Computed values

When an O vacancy close to the interface between Al₂O₃ and the cation-terminated (001) surface of In₀.₅Ga₀.₅As (0.0 Å into the amorphous Al2O3 from interface 2, the lower cation-terminated (001) face of In0.5Ga0.5As against Al2O3, at a site bonded to 1 Al + 1 Ga + 1 In) is calculated with HSE06 (remark: one site in one model), the spin-only total magnetic moment of the supercell, charge state 0 is 0.00 μ_B and the d_min(Al-Ga) across the vacancy, q = 0 is 3.37 Å.
When V_O defect in the interface region of a-SiO₂ on a-InGaZnO₄ (distance to interface 1 = 4.1 Å, in a-SiO₂, Si coordination number 2) is calculated with HSE06 (remark: one site in one model), the spin-only total magnetic moment of the supercell, charge state +2 is 0.00 μ_B and the shortest Si-Si distance across the vacancy in charge state +2 is 5.17 Å.